1. Sc4Pd5Pt [C2/m]: DFT-r2SCAN interband contribution to ε2 at 0.5 eV 89, interband contribution to ε2 at 0.75 eV 42, interband contribution to ε2 at 1 eV 29, interband contribution to ε2 at 1.25 eV 22, interband contribution to ε2 at 1.5 eV 16, interband contribution to ε2 at 2 eV 14
2. rhombohedral BaNiF₆ [R3̄m]: GW (G0W0@r2SCAN) calculated minimum vertical gap between the valence and conduction bands 5.14 eV, quasi-particle pole strength at the valence band top 0.71, quasiparticle weight at the conduction band minimum 0.73, calculated E_gap with SO coupling 5.11 eV, calculated Eg^dir (with SOC) 5.14 eV